[DFT-HSE06] 4H-SiC, silicon-site titanium adjacent to a nitrogen interstitial, lowest-energy configuration for each charge state (remark: the spin is unsure; its two charges lie on unlike sites or axes; a charge isn't stable at this strain; not checked against measurements): transition level above the valence band top at -2% biaxial strain in the (001) plane (+1/0) = 1.167 eV, transition level above the valence band top at +2% biaxial strain in the (001) plane (+1/0) = -0.159 eV